amorphous InGaZnO4 of low density (5.24 g/cm³), O atom (bonded to 1 In, 1 Ga and 1 Zn at 1.80 to 2.09 Å), defect-free, quenched sample 5 by LAK on r²SCAN geometries (remark: such values missed their lab check; a learned potential made the glass) → C_Q(¹⁷O) 5.36 MHz